Computed values

Formula  Space group  System  Method  Electronic DOS in a window of about ±0.4 eV centered on the Fermi energy [states/eV per atom]
HfTa4Nb2C7  P-1  neutral Nb vacancy, 28-atom cell  optB88-vdW  0.258
Ti3CN2  P4/nmm  neutral C vacancy, 48-atom cell  HSE06  0.281